| compound | space group | functional | remark | result |
|---|---|---|---|---|
| As1 In3 P2 | Cc | r2SCAN+rVV10 | - | mean atomic volume 26.3 Å3/atom |
| TiAl3-type Pd₃In | - | r2SCAN | - | density 11.27 g/cm^3; energy relative to competing phases 6 meV per atom; energy of cohesion 4.17 eV atom⁻¹; total density of states (TDOS) at E_F 0.34 per eV per atom |
| Fm3̄m Rb₂TeCl₆ (100) grown on P6₃mc CdSe (112̄0), lattice match 2 | - | r2SCAN+rVV10 | - | interface separation energy 0.241 J/m²; minimum distance across the interface d_min 2.71 angstrom; interface dipole (ID) -1.24 eV |
| Pt (111)–single-layer SnO interface | - | r2SCAN+rVV10 | the sheet didn't stay whole | unrelaxed work of separation W_sep 2.48 J/m²; interfacial separation d_int 2.21 angstrom; contact work function 5.87 eV; sheet-induced vacuum level shift -1.86 eV |
| Fm3̄m YSe (100) grown on Fm3̄m TaN (100) | - | r2SCAN+rVV10 | - | interface separation energy 1.23 J/m²; minimum distance across the interface d_min 2.43 angstrom; work function of the film minus that of the substrate -0.533 eV |
| P213 PdGa(100) on P6/mmm YCu5(10-10) | - | r2SCAN+rVV10 | - | interface separation energy 2.77 J/m²; minimum distance across the interface d_min 2.31 angstrom; work function of the film minus that of the substrate 1.29 eV |
| P63/mmc MoS2(0001) on F-43m CdSe(111)A | - | r2SCAN+rVV10 with HSE06 band edges | - | VBO (film − the substrate) 0.543 eV; CBO (film − the substrate) 0.599 eV |
| C2/c LaNbO4(110) on Fd-3m Ge(111), fit 2 | - | r2SCAN+rVV10 | - | interface separation energy 0.890 J/m²; minimum distance across the interface d_min 1.87 angstrom; interface dipole (ID) -1.94 eV |
| P6₃/mmc C (0001)/R3̄c In₅Cl₉ (112̄0) | - | r2SCAN+rVV10 with HSE06 band edges | this method failed a lab check: a barrier's change between two metals on one substrate | Φ_Bn 0.938 eV; Φ_Bp 2.74 eV |
| I4mm Pb₂ZrTiO₆ (100) [perovskite (110)]/Fm3̄m Rb₂Se (110) heterointerface | - | r2SCAN+rVV10 with HSE06 band edges | - | VBO (film − the substrate) -0.961 eV |
| F4̄3m CdTe (110)/I4̄2d CdSiAs₂ (110) heterointerface | - | r2SCAN+rVV10 with HSE06 band edges | - | VBO (film − the substrate) -0.195 eV; CBO (film − the substrate) -0.357 eV |
| interface of β-Ga₂O₃ with β-Al₀.₂₅In₀.₅Ga₁.₂₅O₃, strained to β-Al₀.₅In₀.₅GaO₃ (010) | - | a dielectric-dependent hybrid+SOC | - | CBO (second layer − the first layer) -0.180 eV; computed band gap E_g of the first layer 4.80 eV; computed band gap E_g of the second layer 4.56 eV |
| Pnma SrNbO₃ (101) grown on Im3̄m W (110) | - | r2SCAN+rVV10 | - | interface separation energy 3.07 J/m²; minimum distance across the interface d_min 2.13 angstrom; work function of the film minus that of the substrate -2.82 eV |
| Fm3̄m Ag (111) grown on R3̄m RbTmO₂ (0001) | - | r2SCAN+rVV10 | this method failed a lab check: work of separation | interface separation energy 0.409 J/m² |
| Im-3 IrAs3(110) on F-43m TiNiSn(110) | - | r2SCAN+rVV10 | - | interface separation energy 3.05 J/m²; minimum distance across the interface d_min 2.28 angstrom; interface dipole (ID) -0.00437 eV |
| Ia3̄ Sc₂O₃ (110)/Pmmn CrSBr (001) heterointerface | - | r2SCAN+rVV10 with HSE06 band edges | - | VBO (film − the substrate) 0.293 eV; CBO (film − the substrate) 4.25 eV |
| Cd1 Cu1 Ga1 S3 | C222₁ | r2SCAN | - | net magnetic moment μ 0.00 μB/atom |
| C2/m TiO (201̄) grown on Fm3̄m Al (100), lattice match 2 | - | r2SCAN+rVV10 | - | interface separation energy 2.32 J/m²; minimum distance across the interface d_min 2.50 angstrom; work function of the film minus that of the substrate -1.32 eV |
| Ir2 Si1 Zn1 | P4/mmm | r2SCAN | - | K_0 237 GPa |
| Au (001) bonded to WO₃ (1̄01) | - | r2SCAN+rVV10 | - | equilibrium interface separation d_eq 1.84 angstrom |
| F4̄3m CuCl (110) grown on F4̄3m ZnS (110) | - | r2SCAN+rVV10 | - | interface separation energy 0.873 J/m²; minimum distance across the interface d_min 2.18 angstrom; interface dipole (ID) -0.0155 eV |
| C2/m MgV₂O₆ (101̄)/Fd3̄m Si (110) heterointerface, lattice match 4 | - | r2SCAN+rVV10 with HSE06 band edges | - | VBO (film − the substrate) -3.05 eV; CBO (film − the substrate) -0.185 eV |
| As2 Ca1 Zn2 | P3̄m1 | HSE06 with spin-orbit coupling where it matters, averaged at 300 K, over all directions | - | direction-averaged hole mass from HSE06 0.33 m_e |
| R3̄ MnTiO₃ (0001) grown on Pnnm OsP₂ (010) | - | r2SCAN+rVV10 | - | interface separation energy 0.853 J/m²; minimum distance across the interface d_min 2.49 angstrom; interface dipole (ID) -0.857 eV |
| Fm3̄m Al (100) grown on P6₃cm YInO₃ (101̄0) | - | r2SCAN+rVV10 | - | minimum distance across the interface d_min 1.79 angstrom; interface dipole (ID) 1.42 eV |
| F4̄3m SiGe (110)/P6₃mc AlN (112̄0) heterointerface | - | r2SCAN+rVV10 with HSE06 band edges | - | VBO (film − the substrate) 3.22 eV; CBO (film − the substrate) -1.41 eV |
| P6₃/mmc YCuO₂ (101̄0) grown on C2/m As₂Te₃ (100) | - | r2SCAN+rVV10 | - | interface separation energy 0.336 J/m²; minimum distance across the interface d_min 2.80 angstrom; interface dipole (ID) -0.0501 eV |
| Al2 Ta1 | I4₁/amd | r2SCAN | - | K_0 147 GPa |
| Fm3̄m LaMg₃ (110) grown on Fm3̄m CaF₂ (110) | - | r2SCAN+rVV10 | - | minimum distance across the interface d_min 2.49 angstrom; interface dipole (ID) 1.80 eV |
| P6̄m2 MoP (0001) grown on P1̄ Ca₂V₂O₇ (001), lattice match 3 | - | r2SCAN+rVV10 | - | minimum distance across the interface d_min 2.01 angstrom; interface dipole (ID) -1.28 eV |
| P4̄2₁c Pd₄Se (110) grown on Fddd TiSi₂ (111) | - | r2SCAN+rVV10 | - | interface separation energy 3.91 J/m²; minimum distance across the interface d_min 2.32 angstrom; work function of the film minus that of the substrate 0.361 eV |
| Fm3̄m PbTe (110)/P2₁/c SrNb₂O₆ (010) heterointerface | - | r2SCAN+rVV10 with HSE06 band edges | - | VBO (film − the substrate) 3.52 eV; CBO (film − the substrate) -0.610 eV |